First-principles data

With HSE06 on r2SCAN+rVV10 geometries, we obtain for an unsupported (100) slab of rutile TiO<sub>2</sub> (space group P42/mnm) containing 6 cation layers (clean surface) (remark: not checked against measurements; these methods wrongly put other TiO2 phases below rutile) an energy relative to the bulk rutile (P42/mnm) phase of 215.0 meV per cation.